Simulation summary

## C54-TiSi<sub>2</sub>(111) surface step SiH<sub>2</sub>Cl<sub>2</sub>(a) → SiH<sub>2</sub>Cl(a) + Cl(a) (Si-terminated, 4.4 CH<sub>3</sub>CH(CH<sub>3</sub>)O/nm² preadsorbed), 1.36 nm² surface supercell
harmonic transition-state theory on optB88-vdW//rev-vdW-DF2 results
remark: the same calculation in rev-vdW-DF2 missed its lab check on clean surfaces' barriers; the surface itself rearranges; the layer rearranges into a lower form than its reference; an adsorbed state may be short-lived; the layer has a lower arrangement that the search missed; counts from the reactant's rearranged layer; the top may be too high, as its layer is in a higher form than the reactant's; the search may have missed a lower arrangement of the layer; getting through the layer probably has a higher barrier
decadic logarithm of the forward rate coefficient in s⁻¹ at 200 °C: -3.3
decadic logarithm of the forward rate coefficient in s⁻¹ at 300 °C: -1.0
decadic logarithm of the forward rate coefficient in s⁻¹ at 400 °C: 0.7

## amorphous indium gallium zinc oxide with an atomic ratio of In:Ga:Zn = 3:1:2, In atom (with a share of the trapped electrons; neighbours O at 2.09, 2.14 and 2.19 Å; nearest metal Ga at 3.04 Å; 4.76 Å from the defect) at an O vacancy holding one H (charge -1; as H on metal; the missing O was bonded to 1 In and 2 Zn; nearest metals Zn at 1.8 Å, Zn at 2.0 Å, In at 2.1 Å, In at 3.3 Å and Ga at 3.4 Å)
HSE06 on r2SCAN geometries results
remark: such values missed their lab check, which had only other elements; a learned potential made the glass; it may ionize in a larger cell; metals trap two of the electrons, and in HSE06 such forms are almost never as stable as charge +1
indium-115 quadrupolar coupling C_Q: -293 MHz
electric field gradient asymmetry parameter: 0.55

## Ge(111) covered by 1 ML F (one per top Ge atom), etch step Cl2(g) → Cl (on a further Ge) + Cl (on a further Ge), with the surface's Ge-Ge and Ge-Ge parted, and Ge-F formed (the first reaction of Cl2 near the Ge-Ge back bond of (*Ge)GeF3; once the site has reacted with 2 F2), surface unit cell of 1.25 nm²
rev-vdW-DF2//r2SCAN+rVV10 results
remark: not checked against measurements; an adsorbed atom starts beneath the surface
adsorption energy E<sub>ads</sub> prior to reaction, with negative values for exothermic adsorption: -0.18 eV

## IrO<sub>2</sub> [P4<sub>2</sub>/mnm, no. 136], interstitial I atom (I<sub>i</sub>), ground-state interstitial configuration, 3 O + 1 Ir nearest neighbours of I, Ir host atoms displaced from ideal positions, HI source with H<sub>2</sub> by-product
r2SCAN results
remark: not checked against measurements; the small cell strains the interstitial, raising its energy
heat of solution without zero-point correction: 8.70 eV
zero-point-corrected energy of solution ΔE<sub>sol</sub>: 8.73 eV

## monoclinic HfO<sub>2</sub>, pair made of a W-for-Hf substitution and a La-for-Hf substitution (W<sub>Hf</sub>–La<sub>Hf</sub>), charge -2, spin 3/2, about C1 symmetry, nucleus: W with 6 O at 2.03 to 2.20 Å, part of the defect and with the most spin
PBEsol on HSE06 geometries results
remark: transition-metal guests' couplings missed their lab check; much of the isotropic part may be the PAW potential's error; the PAW potential made test molecules' isotropic parts too large; the orbital term is left out, and may be large; the isotropic part lacks core polarization
A<sub>iso</sub>(¹⁸³W): -96.4 MHz

## clean RuAl(110) surface, ordered monolayer of the carboxylic acid C13H10O2 (R-COOH → RCOO* + ½ H2, R = biphenyl-4-yl), 3.19 molecules/nm², 2 per cell
r2SCAN+rVV10 on rev-vdW-DF2 geometries results
remark: not checked against measurements; r2SCAN+rVV10's magnetism here may be an artefact
energy of reaction per attached molecule starting from the unfunctionalised substrate and the gas (negative if downhill): -1.95 eV
WF of the uncoated surface: 4.82 eV

## InGaZnO<sub>4</sub> (amorphous, low density, 4.75 g/cm³), H atom (neighbours In at 1.84 Å (which has 4 O), Zn at 1.85 Å (4 O); nearest O at 2.60 and 2.61 Å) at an O vacancy holding one H (charge 0; as H on metal; the missing O was bonded to 2 In and 1 Zn; nearest metals In at 2.1 Å, Zn at 2.5 Å, In at 2.5 Å, Zn at 2.6 Å and Zn at 3.7 Å)
r2SCAN results
remark: a learned potential made the glass; this form is never the stable one in HSE06
atomic s spin population ρ<sub>s</sub> in the PAW sphere: 0.011 electrons

## interstitial H in amorphous In-Al oxide (In:Al = 2:1), mean over sites
HSE06 results
remark: a learned potential made the glass; not checked against measurements; leaves out levels buried in the valence band, so may be too shallow; some of its traps are shallow in r2SCAN, and may ionise in a larger cell
occupied defect-level position referred to E<sub>CBM</sub> (Kohn-Sham), q = -1, as a hydroxyl beside two trapped electrons: -0.66 eV

## m-phase HfO<sub>2</sub> (P21/c) containing strontium at 3.12% and molybdenum at 3.12% of all cations, σ = 0, single SQS configuration, Hf<sub>30</sub>SrMoO<sub>64</sub>
r2SCAN+rVV10 results
ρ: 9.900 g/cm³
effective frequency of the polar phonons: 336 cm-1

## dissociation of adsorbed Zn(C<sub>2</sub>H<sub>5</sub>) into adsorbed Zn and C<sub>2</sub>H<sub>5</sub> on the Pt(111) surface
harmonic transition-state theory on optB88-vdW//rev-vdW-DF2 results
remark: the same calculation in rev-vdW-DF2 missed its lab check on barriers; no saddle, as the path falls straight to the products
decadic logarithm of the forward rate coefficient in s⁻¹ at 200 °C: 9.4
decadic logarithm of the forward rate coefficient in s⁻¹ at 300 °C: 9.6
decadic logarithm of the forward rate coefficient in s⁻¹ at 400 °C: 9.8
log10(k<sub>rev</sub>/s⁻¹) at 300 °C, per site at unit coverages: 7.8

## the aqueous oxidation of the Ge-Ge bond of GeH2(OH)-GeH3 (a cluster model of germanium) by H2O2 with NH3, 3 further explicit waters, etchant at 1 mol/L, its parts already together, one-step oxidation
ωB97M-V/C-PCM//B3LYP-D4 results
remark: this method missed its lab check
Gibbs free energy of the reactant complex relative to the separated reactants at 25 °C: 29.8 kJ mol⁻¹
ΔG<sub>TS</sub> relative to separated reactants, 2 Ge-O bond formations, Ge-Ge scission, O-O scission and H transfer, 25 °C: 109.0 kJ mol⁻¹
Gibbs free energy change from the separated reactants to the product complex at 25 °C: -345.8 kJ mol⁻¹

## dissociation of adsorbed CH<sub>4</sub> into CH<sub>3</sub>* and H* on the Al/Co-terminated (110) surface of CoAl at a CH<sub>3</sub> precoverage of 7.7 nm⁻², 0.91 nm² surface supercell
harmonic transition-state theory on r2SCAN+rVV10//rev-vdW-DF2 results
remark: the same calculation in rev-vdW-DF2 missed its lab check on clean surfaces' barriers; the barrier may be too high, as the path starts above the reactants' lowest state; the program warned about an electronic state; the slab's lower magnetic state isn't used
decadic logarithm of the forward rate coefficient in s⁻¹ at 200 °C: -3.1
decadic logarithm of the forward rate coefficient in s⁻¹ at 300 °C: -0.9
decadic logarithm of the forward rate coefficient in s⁻¹ at 400 °C: 0.6
log10(reaction probability per collision from the gas) at 300 °C, site blocking by the layer ignored: -12.3